Q: What does GGA-PBE give for YLuSi2O7 (C2) ((001) plane strained biaxially by -0.8%)?
A: The volume is 13 Å^3/atom.

Q: What does GGA-PBE give for ordered HfVSi1.5Ge0.5 (Pm)?
A: The volume is 16 Å^3/atom.

Task: estimate the MACE-MPA-0 (machine-learned potential) result for ordered Na0.5Li0.5AlO2 (C2221).
Answer: volume 12 Å^3/atom

Task: estimate the GGA-PBEsol result for IrCo (R-3m) ((11-20) plane strained biaxially by -0.8%).
Answer: volume 12 Å^3/atom